Simulation summary

Q: What does PBEsol give for the band of the bend of OH bonded to Al and In (the higher in wavenumber of 2 such; one mode per cell) at the reacting site before the step O-AlCl2* + H2O → O-AlCl(OH)* + HCl (earlier: AlCl3 monomer binds at O-H and loses Cl as HCl) on amorphous InGaZnO4 surface model (OH coverage = 6.9 nm⁻²) (supercell cross-section 1.2 nm²) (remark: not checked against measurements; one small patch, and a learned potential made the glass; rough, from few k-points)?
A: The IR band intensity per simulation cell (sum over both field directions parallel to the surface) is 63 km/mol.

Q: What does r2SCAN give for Ti_Nb in a-Ni60Nb40 (averaged over sites) (remark: not checked against measurements; a learned potential made the glass; only 2 sites gave a value; sites were chosen for an easy hop of the host's atom)?
A: The solute–vacancy binding energy for an adjacent Nb vacancy (positive = attraction) is -0.01 eV and the vacancy-mediated migration barrier into an adjacent Nb vacancy is 0.54 eV.

Q: What does r2SCAN+rVV10//rev-vdW-DF2 give for the reaction AlH3(N(CH3)3)* → AlH3* + N(CH3)3* on Rh(111) precovered with 1.9 acac per nm² (1.57 nm² cell, acac: acetylacetonate) (remark: the same calculation in rev-vdW-DF2 missed its lab check on clean surfaces' barriers; the barrier may be too high, as the path starts above the reactants' lowest state; only an estimate, as no saddle converged; the slab's lower magnetic state isn't used)?
A: The E_TS relative to the gas-phase reactant is -1.89 eV.

Task: estimate the HSE06 result for Rh on Mg's site in MgZnSe2 (P-4m2) (an ordered alloy, with the pure elements as reservoirs) (remark: a hybrid suits this metal reservoir poorly; not checked against measurements).
Answer: formation energy (E_F = E_g/2) 3.02 eV, q minimizing the formation energy E_f(q) at E_F = E_g/2 above the VBM 0.00 e, formation energy at the VBM for charge state +2 2.34 eV, formation energy at the VBM for charge state +1 2.44 eV, formation energy at the VBM for charge state 0 3.02 eV and formation energy at the VBM for charge state -1 5.29 eV

Q: What does r2SCAN give for a Ga atom (bonded to 5 O; to 6 O without the defect; 2.11 Å from the defect) at an O vacancy holding one H (charge +1; as H on metal; the missing O was bonded to 3 In and 1 Ga; nearest metals In at 2.0 Å, In at 2.1 Å, Ga at 2.1 Å, In at 2.7 Å and Ga at 3.7 Å) in a-In-Ga-O (cation ratio In:Ga = 3:1) (remark: such values missed their lab check; a learned potential made the glass)?
A: The nuclear quadrupole coupling constant C_Q of ⁷¹Ga is 13.9 MHz and the η_Q is 0.87.

Q: What does HSE06-D3(BJ) on r2SCAN+rVV10 geometries give for WSSe bilayer, AbA AbA stacked, layers Se-W-S (lower) and S-W-Se (upper) counted from the bottom (with -2% biaxial strain applied, stacking notation starts at the bottom, capitals mark anions) (remark: not checked against measurements; sensitive to the layer spacing, which this method didn't relax)?
A: The energy relative to AbA BcB stacking is 127.07 meV per unit cell.

Q: What does HSE06 give for a Hf_Al center in InAlP2 (P-4m2, #115) (remark: spin-orbit coupling matters here, and is left out; less sure for a partly filled d or f shell; this method missed its lab check)?
A: The (+/0) level relative to the valence band maximum is 1.74 eV and the (+/0) level's depth below the conduction band minimum is 0.52 eV.

Q: What does LAK on r2SCAN geometries give for an O atom (bonded to 3 Ga at 1.83 to 2.00 Å) in amorphous In-Ga oxide (In:Ga = 1:5) (defect-free, quenched sample 3) (remark: such values missed their lab check; a learned potential made the glass)?
A: The C_Q(¹⁷O) is 3.97 MHz.

Q: What does r2SCAN with half a core hole give for an O atom (neighbours Zn at 2.07 Å (which has 4 O), In at 2.12 Å (5 O), In at 2.14 Å (6 O), In at 2.15 Å (5 O)) in a-In-Zn-O (cation ratio In:Zn = 2:1) (quenched structure 4, no defects, broadening of 1 eV, energy axis shifted so the ZnO peak matches experiment) (remark: such values missed their lab check; a learned potential made the glass)?
A: The oxygen K-edge photoabsorption onset (defined by σ reaching 0.25 Mb) is 531.43 eV, the centroid energy of the O K-edge absorption spectrum between 528 and 548 eV is 538.58 eV, the oxygen K-edge absorption peak energy (1st of 3 peaks) is 533.2 eV, the photon energy of O K-edge absorption peak 2 of 3 is 537.7 eV and the O K-edge XANES peak position (peak 3 of 3) is 541.3 eV.

Q: What does CCSD(T)//ωB97X-D3(BJ) give for gaseous TiO (name: titanium monoxide)?
A: The adiabatic electron affinity (EA_a) is 1.32 eV.

Q: What does PBE0-D3(BJ)//ωB97X-D3(BJ) give for the gas-phase dissociative ionization e⁻ + NiF(iPr-amd) → Ni(iPr-amd) + F⁺ + 2 e⁻ (iPr-amd: N,N'-diisopropylacetamidinato) (remark: not checked against measurements)?
A: The minimum energy thermochemically required for the reaction at 0 K is 22.44 eV.

Q: What does ωB97X-D3(BJ) give for the gas-phase reaction WCl5F + HF → WCl4F2 + HCl?
A: The activation entropy ΔS‡ at 298 K and 1 bar for the singlet pathway from isolated reactants is -147.7 J/(mol K) and the zero-point vibrational energy contribution to the enthalpy of activation from separated reactants along the singlet path is -1.8 kJ mol⁻¹.

Task: estimate the r2SCAN result for an In atom (neighbours O at 2.05, 2.07, 2.18 and 2.29 Å; nearest metal Zn at 3.18 Å; 2.23 Å from the defect) with the most spin in its sphere at an O vacancy with one H 3.4 Å away (charge 0; as H on metal; the missing O was bonded to 2 In and 2 Ga; the metals nearest to the vacant site are In at 2.2 Å, In at 2.3 Å, Zn at 2.4 Å, In at 2.7 Å and Ga at 3.2 Å) in amorphous In-Ga-Zn oxide (In:Ga:Zn = 2:3:1) (remark: a learned potential made the glass; this form is never the stable one in HSE06).
Answer: N_s↑ − N_s↓ in the atom's PAW sphere 0.083 electrons, p-orbital spin population in the atom's PAW sphere 0.049 electrons and on-site d spin population (PAW sphere) 0.002 electrons

Q: What does HSE06 give for an Er_Ce center in fluorite CeO2 (μ_i = μ_i(pure element) for every species) (remark: a hybrid suits this metal reservoir poorly; the guest's 4f shell is frozen; not checked against measurements)?
A: The formation energy (E_F = E_g/2) is 2.08 eV, the q minimizing the formation energy E_f(q) at E_F = E_g/2 above the VBM is -1 e, the formation energy at the VBM for charge state +3 is 0.12 eV, the formation energy at the VBM for charge state +2 is 0.51 eV, the formation energy at the VBM for charge state +1 is 1.56 eV and the formation energy at the VBM for charge state -1 is 3.89 eV.

Q: What does PBEsol give for the bcc W(110) / 4 atomic planes of W2N (fcc metal with ordered N in half of its octahedral holes)(001) / bcc W(110) junction (lowest layer named first, shared in-plane supercell holding 8:3:8 surface cells, peak strain 3%, angle between close-packed rows across the lower interface 8°, across the upper 8°) (remark: the same calculation in r2SCAN missed its lab check; an idealized interface; a layer is distorted or partly rebuilt; a lower structure may exist)?
A: The interfacial work of adhesion between W2N and the underlying W is 5.40 J/m2.

Q: What does RPBE//rev-vdW-DF2 give for the reaction CoCp(CO)2* → CoCp(CO)* + CO* on Co/Si-terminated CoSi(100) precovered with 20.5 Co per nm² (cell cross-section 1.56 nm^2) (remark: may include the slab's own magnetism; a pose with a barely broken bond is lower; an adsorbate's ring lies on the surface, and has nearly left its metal; an adsorbed state may be short-lived; it may split as it lands; no saddle was found on the path)?
A: The proposed-path barrier height above the adsorbed initial state is 0.06 eV.

Task: estimate the LDA result for SrTiO3 in the perovskite structure with 1 H_i and 1 Ti-site In per 4 f.u. (most favorable arrangement found, cell and ions relaxed, space group P1, referred to pseudo-cubic axes a ≤ b ≤ c) (remark: the same calculation in r2SCAN+rVV10 missed its lab check; the cell is polar, so this may be a frozen ferroelectric's response; omits the quantum motion that keeps real SrTiO3 non-polar).
Answer: relative contribution of the soft mode to the lattice dielectric constant along c 0.34

Task: estimate the HSE06-D3(BJ)//r2SCAN+rVV10 with a CCSD(T) cluster correction result for the reaction (O)2Si(OEt)2* + H2O → (O)2Si(OH)(OEt)* + EtOH (co-reactant's ligand exchange; following O-H* + Si(OEt)4 → O-Si(OEt)3* + EtOH and then O-H* + O-Si(OEt)3* → (O)2Si(OEt)2* + EtOH; the grafted Si is bonded to two O of the surface) on a-SiO2 surface with an areal OH density of 4.1 × 10¹⁴ cm⁻² (slab area 1.45 nm² per cell) (remark: not checked against measurements; one patch of a glass that a learned potential made).
Answer: reactant adsorption energy (negative if bound) -0.46 eV, E_rxn (non-interacting reactants to non-interacting products) 0.30 eV, relative energy of the adsorbed product state before desorption (separated reactants = 0) -0.38 eV and volatile by-product desorption energy 0.68 eV

Task: estimate the rev-vdW-DF2//r2SCAN+rVV10 result for the reaction OH(surface) + HBr(g) → Br(surface) + H2O(g) on OH/H-terminated GaN(10-10) (OH on every top Ga, H on every top N) with 1.0 OH nm⁻² exchanged for Br (0.99 nm^2 surface supercell) (remark: not checked against measurements).
Answer: avg. reaction energy, zero to current coverage -0.65 eV

Q: What does harmonic transition-state theory on r2SCAN+rVV10//rev-vdW-DF2 give for the reaction Si2H6* → SiH3SiH2* + H* on Si-terminated Mo3Si(110) precovered with 3.7 N(CH3)2 per nm² (1.35 nm² cell) (remark: the same calculation in rev-vdW-DF2 missed its lab check on clean surfaces' barriers; the saddle has no imaginary mode on a rigid slab; the layer rearranges into a higher form than its reference, and a lower one may exist; the search may have missed a lower arrangement of the layer)?
A: The log10 γ (reaction probability per gas-phase collision with the surface, no blocking by the layer, 300 °C) is 0.0.

Task: estimate the B3LYP-D4/C-PCM result for the second intermediate in the aqueous cleavage of the Ge-Ge bond of Ge(OGeH3)3-GeH3 (a cluster model of germanium under its native oxide) by F⁻ (3 further explicit waters, etchant at 1 mol/L, associative path; at this point: with the bond broken and a new group on the center).
Answer: Ge-Ge bond distance (bond to the leaving group) 4.220 Å, length of the new Ge-F bond 1.772 Å and ∠(new ligand–central atom–leaving group) 164 deg

Task: estimate the HSE06 on r2SCAN geometries result for interstitial zinc at the 30° Shockley partial with an antimony core in GaSb (F-43m, #216) (Burgers vector 1/6⟨112⟩, line along ⟨110⟩, glide plane (111), core structure: glide set, with its core atoms paired along the line, one defect per 17.3 Å of line) (remark: the same calculation in r2SCAN missed its lab check in Si; an electronic state is unsure).
Answer: binding energy to the dislocation (positive = attractive) at a Fermi level 0.1 eV above the VBM 1.05 eV and binding energy to the dislocation (positive = attractive) at a Fermi level 0.65 eV above the VBM 1.05 eV

Task: estimate the rev-vdW-DF2 result for P on N's site in free-standing monolayer ZrNCl (β) (remark: such values missed their lab check).
Answer: (2+/0) level relative to the valence band maximum 0.70 eV, (2+/0) level's depth below the conduction band minimum 1.21 eV and Fermi-level position of the +2/0 charge-state transition, with the vacuum level as zero -6.18 eV

Q: What does HSE06 on r2SCAN geometries give for an O atom (bonded to 3 Ga; 3.05 Å from the defect) at interstitial H (charge -1; as a hydroxyl; nearest metals Ga at 2.4 Å, Zn at 2.4 Å, Zn at 2.5 Å, Ga at 3.0 Å and Ga at 3.4 Å) in a-Ga-Zn-O (cation ratio Ga:Zn = 2:1) (remark: such values missed their lab check; a learned potential made the glass; metals trap two of the electrons; includes a lasting rearrangement of the glass)?
A: The C_Q(¹⁷O) is 6.12 MHz.

Task: estimate the PBE0-D3(BJ) on r2SCAN+rVV10 geometries result for the reaction Y-O + H2 → Y-H + H-O of one molecule with one Y-O bond in Y2O3 in the amorphous state (local geometry of one bond selected for a low transition state: length 2.29 Å, Y–O–Y angles involving it 104° and 151°, 6 O nearest neighbours at the attacked Y, 3 Y at the leaving O) (remark: the same calculation in r2SCAN+rVV10 missed its lab check on reaction energies; a learned potential made the glass; other bonds change too; the search is unsure in glasses with a metal; the attacked bond doesn't fully break).
Answer: overall reaction energy from the free gas molecule and guest-free glass to the product (negative if downhill) -0.24 eV

Task: estimate the transition-state theory on rev-vdW-DF2//r2SCAN+rVV10 result for the reaction GeH3CH3(g) → GeH2CH3* + H* (dissociative adsorption) at facing atoms of two dimer rows (bare Si and bare Si) on clean Si(001)-2x1 (periodic surface cell, 2.36 nm²) (remark: r2SCAN+rVV10 missed its lab check on barriers; a state with two lone dangling bonds may have a lower, spin-polarized form; the saddle may be that of another motion).
Answer: log10 k_ads→TS (k in s⁻¹) at 1000 °C 11.7

Q: What does r2SCAN ΔSCF give for a Ti atom (bonded to 5 N at 2.06 to 2.14 Å and 1 O at 2.10 Å; bonded to the added O; 2.3 Å into the electrode from the electrode's outer plane) at interstitial O (0.3 Å into the electrode from the electrode's outer plane) in a stack of (010)-oriented monoclinic HfO2 between two (001)-oriented TiN electrodes with O added at an areal density of 7.5 nm⁻² (remark: atoms' shifts narrowly missed their lab check; one small model of the interface; includes a wider rearrangement of the stack; atoms move off their sites)?
A: The Ti 2p core-level shift (CLS) referenced to the same atom in the defect-free cell is -0.12 eV.

Task: estimate the r2SCAN+rVV10 result for the band of the O-H stretch of weakly hydrogen-bonded OH bonded to two Al (the higher in wavenumber of 2 such; one mode per cell) at the reacting site after the step O-SiMe3* + Al2Me6 → O-Al2Me5* + SiMe4 (earlier: SiMe3(NMe2) binds at O-H and loses NMe2 as HNMe2) on hydroxylated α-Al2O3(0001) with a bridging OH density of 15.3 nm⁻² (supercell cross-section 1.4 nm²) (remark: such values missed their lab check in r2SCAN+rVV10; the product may have lower forms).
Answer: harmonic wavenumber 3861 cm^-1 and harmonic frequency of the deuterated isotopologue (D replacing H) 2810 cm^-1

Q: What does HSE06 (partly with r2SCAN force constants) + T-matrix give for an In_Si center in zinc-blende GeSi (ordered model, q = -1) (remark: not checked against measurements; the real, disordered material conducts heat much less well)?
A: The first (lowest) phonon-scattering resonance frequency, from phase shifts, whether sharp or broad is 2.1 THz.

Task: estimate the HSE06 result for a Cu_Hf center in HfZrO4 (Cmmm, #65) (remark: this method missed its lab check on levels).
Answer: luminescence band width at 300 K for capture of a hole by the defect with charge -3 0.69 eV

Q: What does r2SCAN+rVV10 give for the ligand transfer F* + SiI(CH3)3 → I* + SiF(CH3)3, which hands I to a top Li atom (originally bonded to 5 F) on (100) surface of LiF (1.18 nm^2 surface supercell)?
A: The zero-point energy correction to the activation barrier, relative to the adsorbed state is -0.02 eV, the zero-point correction to the apparent activation barrier, measured from the separated reactants is -0.02 eV and the ZPE contribution to the adsorption energy of the unreacted adsorbed state is 0 eV.

Task: estimate the r2SCAN with HSE06 band edges result for a Re_In center in InAl3P4 (P-43m, #215) (chemically ordered alloy, elemental reservoirs (Δμ_i = 0 for all species)) (remark: not checked against measurements).
Answer: formation energy (E_F = E_g/2) 2.69 eV and q minimizing the formation energy E_f(q) at E_F = E_g/2 above the VBM 0.00 e